compound	symmetry	functional	result
hexagonal La2O2Se	P6_3/mmc	DFT-r2SCAN	electron density of states mass 1.9 m_e; effective density of conduction states at 300 K 6.4e+19 per cm³; distance to the next conduction band 0.15 eV; hole mass 1.4 m_e; hole density of states mass 2.4 m_e; effective density of valence states at 300 K 9.4e+19 per cm³
Tl2AgUBr8	P2/m	r²SCAN+U	electron density of states mass 12 m_e; effective density of conduction states at 300 K 1e+21 per cm³; distance to the next conduction band of its spin 0.02 eV; hole mass 1.6 m_e; hole density of states mass 1.9 m_e; effective density of valence states at 300 K 6.6e+19 per cm³